r2SCAN+U run on GaCrGeO6 in P42nm finished: logarithmic volume derivative of the magnetic moment = 3.12, bulk modulus −V(∂P/∂V) = 233 GPa
r2SCAN run on tetragonal GaAuV in No. 129 finished: logarithmic volume derivative of the magnetic moment = 4.51, bulk modulus −V(∂P/∂V) = 116 GPa
r2SCAN run on tetragonal Cr2NdSi2 in No. 139 (remark: 4f moments left out) finished: logarithmic volume derivative of the magnetic moment = 0.88, bulk modulus −V(∂P/∂V) = 96.7 GPa
r2SCAN run on tetragonal Zn5Pd4Mn in No. 123 finished: logarithmic volume derivative of the magnetic moment = 0.63, bulk modulus −V(∂P/∂V) = 139 GPa
r2SCAN run on Y2MnC2 in C2/m finished: logarithmic volume derivative of the magnetic moment = 1.32, bulk modulus −V(∂P/∂V) = 100 GPa
r2SCAN+U run on monoclinic PtFeCa2O6 in No. 14 finished: logarithmic volume derivative of the magnetic moment = 0.58, bulk modulus −V(∂P/∂V) = 172 GPa
r2SCAN run on orthorhombic MnHoB4 in No. 55 (remark: 4f moments left out) finished: logarithmic volume derivative of the magnetic moment = 2.85, bulk modulus −V(∂P/∂V) = 193 GPa
r2SCAN run on Y3MnIn3Ge2 in P-62m finished: logarithmic volume derivative of the magnetic moment = 0.67, bulk modulus −V(∂P/∂V) = 75.6 GPa
r2SCAN run on Ti2CoNiIr2Ga2 in P-4m2 finished: logarithmic volume derivative of the magnetic moment = 1.01, bulk modulus −V(∂P/∂V) = 211 GPa
r2SCAN+rVV10 run on Mn2CrVTe6 in R3 finished: logarithmic volume derivative of the magnetic moment = 0.58, bulk modulus −V(∂P/∂V) = 58.0 GPa
r2SCAN run on tetragonal Fe7Cr in No. 139 finished: logarithmic volume derivative of the magnetic moment = 0.91, bulk modulus −V(∂P/∂V) = 154 GPa
r2SCAN run on Ba2NdIrO6 in Fm-3m (remark: 4f moments left out) finished: logarithmic volume derivative of the magnetic moment = 0.08, bulk modulus −V(∂P/∂V) = 145 GPa
r2SCAN+rVV10 run on monoclinic VNi2S3 in No. 11 finished: logarithmic volume derivative of the magnetic moment = 3.63, bulk modulus −V(∂P/∂V) = 35.1 GPa
r2SCAN run on cubic RuMn4Nb in No. 216 finished: logarithmic volume derivative of the magnetic moment = 1.95, bulk modulus −V(∂P/∂V) = 141 GPa
r2SCAN run on tetragonal BiPd9V2 in No. 123 finished: logarithmic volume derivative of the magnetic moment = 0.99
r2SCAN run on tetragonal InGd2Ge2 in No. 127 finished: logarithmic volume derivative of the magnetic moment = 0.04, bulk modulus −V(∂P/∂V) = 67.8 GPa
r2SCAN run on hexagonal InScY in No. 194 finished: logarithmic volume derivative of the magnetic moment = 0.19, bulk modulus −V(∂P/∂V) = 61.4 GPa
r2SCAN run on CaFeIrC2 in Cm finished: logarithmic volume derivative of the magnetic moment = 0.18, bulk modulus −V(∂P/∂V) = 88.1 GPa
r2SCAN run on hexagonal LaSr3 in No. 194 finished: logarithmic volume derivative of the magnetic moment = 0.10, bulk modulus −V(∂P/∂V) = 14.7 GPa
r2SCAN run on cubic AlNiFeTi in No. 216 finished: logarithmic volume derivative of the magnetic moment = 2.51, bulk modulus −V(∂P/∂V) = 166 GPa
r2SCAN run on YFeSi2 in P21/m finished: logarithmic volume derivative of the magnetic moment = 16.5, bulk modulus −V(∂P/∂V) = 102 GPa
r2SCAN run on YNbGe in I4/mmm finished: logarithmic volume derivative of the magnetic moment = -0.03, bulk modulus −V(∂P/∂V) = 105 GPa
r2SCAN run on orthorhombic PtRhFeTa in No. 47 finished: logarithmic volume derivative of the magnetic moment = 1.21, bulk modulus −V(∂P/∂V) = 246 GPa
r2SCAN run on rhombohedral Zn9Zr2Sc in No. 166 finished: logarithmic volume derivative of the magnetic moment = 0.37, bulk modulus −V(∂P/∂V) = 105 GPa
r2SCAN+rVV10 run on monoclinic NbFeTe2 in No. 14 finished: logarithmic volume derivative of the magnetic moment = 0.59, bulk modulus −V(∂P/∂V) = 31.2 GPa
r2SCAN run on tetragonal WV8 in No. 139 finished: logarithmic volume derivative of the magnetic moment = 15.0, bulk modulus −V(∂P/∂V) = 148 GPa
r2SCAN+rVV10 run on tetragonal La2SrSb2 in No. 127 finished: logarithmic volume derivative of the magnetic moment = 1.02, bulk modulus −V(∂P/∂V) = 50.9 GPa
r2SCAN run on orthorhombic InCoSc in No. 62 finished: logarithmic volume derivative of the magnetic moment = 1.62, bulk modulus −V(∂P/∂V) = 87.9 GPa
r2SCAN run on orthorhombic Ga3La3Ge in No. 44 finished: logarithmic volume derivative of the magnetic moment = 1.22, bulk modulus −V(∂P/∂V) = 59.6 GPa
r2SCAN run on hexagonal AlYLa in No. 187 finished: logarithmic volume derivative of the magnetic moment = 2.17, bulk modulus −V(∂P/∂V) = 45.6 GPa
r2SCAN+rVV10 run on monoclinic Ti2CrTe6 in No. 12 finished: logarithmic volume derivative of the magnetic moment = 0.30, bulk modulus −V(∂P/∂V) = 30.9 GPa
r2SCAN run on cubic CdNi4Tb in No. 216 (remark: 4f moments left out) finished: logarithmic volume derivative of the magnetic moment = 4.40, bulk modulus −V(∂P/∂V) = 145 GPa